First-principles data

When FeIn3 [P4_2/mnm] is calculated with r2SCAN+rVV10, the density is 7.76 g/cm³, the cohesive energy is 3.16 eV/atom and the states at Fermi level is 0.22 per eV per atom.
When NaLiTiF6 [P-31c] is calculated with r2SCAN, the density is 2.90 g/cm³ and the cohesive energy is 4.88 eV/atom.